According to PBEsol, TiSiCSn [Pmm2, no. 25] has a mean atomic volume of 17.0 Å³ per atom. At the PBE level, BaTiO$_2$S [Pm, no. 6] (-1.6% uniaxial strain along [010]) (remark: doubtful) shows a CBM effective mass of 1.12 m_e. At the HSE06@PBE level, a sheet of Sn3GeSe4 shows a calculated direct band gap of 1.620 eV. According to r2SCAN+rVV10, the lead tin selenide PbSn$_4$Se$_5$ [I4/mmm, no. 139] (remark: doubtful: it includes the strain energy of another functional's geometry) has a heat of formation of -0.48 eV/atom. At the r2SCAN level, Lu$_2$AsN$_2$ [I4/mmm, no. 139] (at 2 GPa) (remark: doubtful) shows a lattice constant c of 13.04 Å. At the rev-vdW-DF2 level, CdPTe$_3$ [R-3, no. 148] shows a hole effective mass (harmonic mean over directions) of 0.366 m_e. At the LDA level, the niobium telluride Nb$_2$Te [P-3m1, no. 164] shows a ρ of 8.982 g/cc, an average nearest-neighbor distance of 2.785 Å, a lattice constant a of 3.276 Å, a lattice constant c of 18.71 Å and an average Nb-site bond length (first coordination sphere) of 2.780 Å. According to SevenNet-l3i5 (machine-learned potential), SrCaTi2O6 [Fm-3m] has a heat of formation of -3.11 eV/atom. At the PBEsol level, As$_{2}$CuInLi$_{2}$ [R3m] (at a pressure of 10 GPa) shows a mean atomic volume of 16.0 Å³ per atom. At the PBEsol level, GaAlP2 [P2/m] (remark: doubtful) shows a mean clamped-ion dielectric constant of 12.43 and a directionally averaged long-wavelength refractive index of 3.526. At the rev-vdW-DF2 level, the niobium vanadium tungsten sulfide NbVWS$_8$ [Cm, no. 8] (at 3 GPa) shows a mean atomic volume of 24.3 Å³ per atom. According to r2SCAN, the tantalum molybdenum carbide TaMoC$_2$ [R-3m, no. 166] (+3.6% biaxial strain in the (10-10) plane) has a total density of states (TDOS) at E$_F$ of 0.448 states/eV per atom and a mean Fermi velocity ⟨v$_F$⟩ of 6.213 10⁵ m/s. According to LDA, ZnSc$_2$SiO$_6$ [I4/m, no. 87] (at 4 GPa) has a CBM effective mass of 1.29 m_e. According to r2SCAN, ordered Sb$_{0.5}$P$_{0.5}$AsGa [Cm, no. 8] has a ρ of 5.007 g/cc, an average nearest-neighbor distance of 2.416 Å, a lattice constant a of 6.725 Å, a unit-cell edge length b of 12.03 Å, a lattice constant c of 4.063 Å and a β (conventional cell) of 116.8 deg. At the PBEsol level, MnCo [Amm2] shows a N(E) within ~0.4 eV of E$_F$ of 1.291 states/eV per atom and a largest atomic spin magnetic moment of 0.748 Bohr magnetons. According to LDA, NaCl-type KBr (at 2 GPa) has a CBM effective mass of 0.33 m_e. In experiments on KBr (Fm-3m) at ambient pressure, the electron mass is 0.7 m_e (polaron mass, cyclotron resonance). According to PBEsol, the lutetium cadmium germanide LuCdGe [P6$_3$/mmc, no. 194] (on the lattice of LuAuGe) has a N(E) within ~0.2 eV of E$_F$ of 0.432 states/eV per atom. At the PBE level, Li2MnF6 [P-31c] (spins ferromagnetic) shows a largest atomic spin magnetic moment of 2.719 Bohr magnetons. At the r2SCAN level, TiAu2 [I4/mmm] (+1.6% biaxial strain in the (001) plane) (remark: without LO-TO splitting) shows a top zone-centre optical mode of 222 cm⁻¹. At the PBEsol level, ordered Ga$_{0.25}$Al$_{0.75}$As [Cm, no. 8] (Cm order with 46% unlike pairs) shows a ρ of 4.087 g/cc, an average nearest-neighbor distance of 2.457 Å, a lattice constant a of 13.91 Å, a unit-cell edge length b of 8.030 Å, a lattice constant c of 6.952 Å and a β (conventional cell) of 109.5 deg. At the PBEsol level, Ru2CoPtSi8 [R3m] shows a ρ of 6.528 g/cc, an average nearest-neighbor distance of 2.372 Å, a lattice constant a of 3.801 Å, a lattice constant c of 41.52 Å and an average nearest-neighbor distance at the 8-coordinate Pt site of 2.497 Å. At the vdW-DF-cx level, ordered In$_{0.25}$Ga$_{0.75}$Se$_{0.75}$S$_{0.25}$ [P3m1, no. 156] shows a mean atomic volume of 25.1 Å³ per atom. At the r2SCAN+D4 level, the potassium calcium fluoride KCaF$_3$ [Pm-3m, no. 221] shows a CBM effective mass of 0.56 m_e. At the rev-vdW-DF2 level, the cadmium zinc fluoride Cd$_2$ZnF$_6$ [Immm, no. 71] shows a calculated VBM–CBM gap of 2.89 eV.